Computed values

1. NiPtCu12 [P-1]: r2SCAN+rVV10 (remark: doubtful: it includes the strain energy of another functional's geometry) excess enthalpy over a mechanical mixture of C2/m NiCu6 and C2/m PtCu6 -5.693 meV per atom